First-principles data

crystal	symmetry	theory	result
La8Rh5Cu	I-4	r²SCAN	minimum La–Rh interatomic distance 2.80 Å; minimum La–Cu interatomic distance 2.94 Å
Ga2Mg2Te2S3	P-3m1	r²SCAN+rVV10	conduction-band effective mass 0.32 m₀
Zn3Ni12Mn	P4/mmm	r²SCAN	volume per atom 11.0 Å3/atom
Cr5P3	P63/mcm	r²SCAN	d(log moment)/d(log volume) 3.34; hydrostatic bulk modulus 115 GPa